crystal & case & functional & remark & result \\
\hline
amorphous oxide of In and Ga in the atomic ratio 1:2 & Ga atom (neighbours O at 1.81, 1.84, 1.86 and 1.90 Å; nearest metal Ga at 2.70 Å; 3.43 Å from the defect) at an O vacancy (charge +2; the missing O was bonded to 1 In and 2 Ga; nearest metals Ga at 2.1 Å, In at 2.1 Å, Ga at 2.2 Å, Ga at 2.6 Å and Ga at 3.4 Å) & LAK ΔSCF on r2SCAN geometries & not checked against measurements; a learned potential made the glass; without the cell's charged background, about 0.2 eV higher per unit of positive charge & Ga 2p core-level shift (CLS) from the mean Ga binding energy in the pristine film 0.41 eV \\
stepped Si(001)-(2×1) with rebonded SB steps, H-terminated except at the reaction site & reaction C2H4(g) → C2H4* (addition to dangling bonds; one C atom bonds to each site) at the two atoms of the upper terrace's last dimer (bare Si and bare Si), surface supercell of 4.73 nm² & HSE06-D3(BJ)//r2SCAN+rVV10 & not checked against measurements & ΔE_ads before reaction (negative if bound) -0.52 eV; reaction energy relative to the separated reactants -2.42 eV \\
In-N bond breaking by HBr(aq) in InN modeled as an In(OH)2(H2O)-NH2 cluster & 3 more waters included explicitly, 1 mol dm⁻³ etchant with its components already associated, metal first takes up the new ligand & r2SCAN-D4/SMD//B3LYP-D4 & this method missed its lab check; the metal has fewer neighbors than in many solids, so may react far more easily than its film; the metal may hold too few waters; ωB97M-V's barriers on metals are below measured ones & activation free energy at 25 °C (largest rise from the reactants or any earlier minimum) 48.5 kJ mol⁻¹; log10 of the Eyring rate constant per bond (s⁻¹) at 25 °C and 1 M preassociated etchant 4.3 \\
a bilayer of BiTeI (Te-Bi-I from the bottom) on BiTeI (I-Bi-Te from the bottom) midway between AcB CaB and AcB AbC stacking & sites lettered from the bottom, anions in capitals & rev-vdW-DF2 & not checked against measurements; sensitive to the choice of valence shells & energy relative to AcB CaB stacking 30.31 meV per unit cell; vertical separation between the closest atomic planes of neighboring layers 3.226 Å \\